According to PET-OMat-S (machine-learned potential), TaS₂ (space group Fmm2, No. 42) (initial space group Cmm2) (remark: doubtful: it includes the strain energy of another functional's geometry) has an energy relative to the Fmm2 phase of 0.040 meV/atom.